Compound  Symmetry  Functional  Density [g/cm³]  Mean distance to the nearest neighbour [Å]  Mean distance from Te to its 4 nearest neighbours [Å]
TaPTe  #12  r2SCAN  9.459  2.679  2.929